{"compound": "Ba6SbI3Br2", "space_group": "C2/m", "method": "r²SCAN+rVV10", "average Ba Bader charge [e]": 1.19, "average Sb Bader charge [e]": -2.05, "average I Bader charge [e]": -1.02, "average Br Bader charge [e]": -1.02}
{"compound": "Sr4Mg6F19", "space_group": "No. 197", "method": "r2SCAN", "real dielectric function ε_1(633 nm)": 0.80, "ε″(633 nm)": 0.35}
{"compound": "BiAlBr6", "space_group": "No. 2", "method": "r²SCAN+rVV10", "average Bi Bader charge [e]": 1.51, "average Al Bader charge [e]": 2.36, "average Br Bader charge [e]": -0.64}
{"compound": "Pd2PtCu", "space_group": "Cmmm", "method": "r2SCAN", "shear elastic modulus [GPa]": 69.8, "modulus of elasticity in tension [GPa]": 188, "Poisson ratio": 0.35, "ρ_calc [g cm⁻³]": 13.7, "bulk modulus of elasticity [GPa]": 203, "Ranganathan–Ostoja-Starzewski anisotropy index": 0.75}
{"compound": "Cs2CrAs2", "space_group": "Ibam", "method": "r2SCAN", "mean Cr spin moment together with the spin it induces in its surroundings [μB]": 2}
{"compound": "Mg", "space_group": "I4/mmm", "method": "r2SCAN", "energy width ΔE of the hyperbolic window [eV]": 0.00, "mean imaginary part of the interband dielectric function from 800 to 2500 nm": 59}
{"compound": "Ba2Pd2Cu", "space_group": "No. 15", "method": "r2SCAN", "real dielectric function ε_1(633 nm)": 1.4, "ε″(633 nm)": 14}
{"compound": "LaPdCu4", "space_group": "No. 187", "method": "r2SCAN", "computed VBM–CBM gap [eV]": 0.00}
{"compound": "Ra2NiBr6", "space_group": "No. 14", "method": "r²SCAN+U+rVV10", "occupation n_3d per Ni atom": 8.3, "barycentre of the filled part of the Ni 3d band referenced to the valence band edge E_v [eV]": -3.30, "occupation n_4p per Br atom": 5.7, "barycentre of the filled part of the Br 4p band referenced to the valence band edge E_v [eV]": -1.77}
{"compound": "Mg3Pd12Sb", "space_group": "No. 123", "method": "r2SCAN", "Mg–Pd nearest-neighbor distance [angstrom]": 2.77, "distance between nearest palladium atoms [angstrom]": 2.77, "Pd–Sb nearest-neighbor distance [angstrom]": 2.81}
{"compound": "dyscrasite (Ag3Sb)", "space_group": "No. 25", "method": "r2SCAN", "worst-axis ρ_0λ [×10⁻¹⁶ Ω m²]": 16.2}
{"compound": "SrYAgBr6", "space_group": "No. 163", "method": "r²SCAN+rVV10", "electron effective mass in the ab plane [m_0]": 2.3, "c-axis electron effective mass [m_0]": 7.0}